Ba2GaO3Br in P4/nmm was studied in MACE-MPA-0+D3(BJ) (machine-learned potential), where its average volume per atom equals 19 Å^3/atom.
Within TM, Cu₂AgMg in P4/mmm (on the lattice of MgRhCu2) is found to have a density of states within about 0.2 eV of the Fermi energy of 0.295 states/eV per atom and an average Fermi velocity of 9.917 10⁵ m/s.
Within r2SCAN, ordered Ge₀.₅Si₀.₅O₂ in Cmmm (-1% biaxial strain in the (001) plane) is found to have a lattice parameter a of 5.987 Å, a b of 6.051 Å, a c of 2.792 Å, a crystal density of 5.408 g/cm³, an avg. NN distance rNN of 1.794 Å and a smallest first-neighbour distance of germanium of 1.855 Å.
calcium metavanadate in C2/m (+1% uniaxial strain along [001]) was studied in LAK, where its theoretical minimum direct energy gap equals 3.397 eV.